Computed values

With PBEsol, we obtain for the neutral Se vacancy (VSe) (next to 2 Al and 1 Ga) in a sheet of AlGaSe$_3$ (60-atom supercell) (remark: doubtful) an electron affinity of 4.21 eV. With SOGGA, we obtain for the neutral Nb vacancy (VNb) in InRh$_2$Nb$_2$Sb (I$\bar{4}$2d) (24-atom host supercell, chemical potentials taken from the elemental phases) (remark: doubtful: it includes the strain energy of another functional's geometry) a formation energy of 3.54 eV. Calculations on ReAgKBr$_5$Cl (P1) with MACE-MPA-0 (machine-learned potential) yield a bulk modulus of 11 GPa. With r2SCAN, we obtain for a neutral O vacancy (next to 1 Ir and 2 Sc) in Sc2IrCrO8 (Cmmm) (24-atom cell, from the pure elements) (remark: doubtful) a formation energy of 2.99 eV. Calculations on the (11-20) surface of Ga5NP3As (R3m) (5.6 Å film) with HISS yield a calculated band gap of 1.47 eV. With SOGGA, we obtain for the Cu$_2$Au$_3$Zr$_3$ (10$\bar{1}$0) surface (P$\bar{6}$2m) (5.9 Å thick film) a work function of 3.85 eV. With r2SCAN, we obtain for neutral C in an interstitial position (C$_{\mathrm{i}}$) in In$_5$Zr$_4$Sc (P4/mmm) (40-atom supercell) a density of states within about 0.4 eV of the Fermi level of 0.633 states/eV per atom. Calculations on a neutral As vacancy in NaSeAsS (Cc) (32-atom cell) with LDA yield a calculated gap between filled and empty levels of 0.097 eV.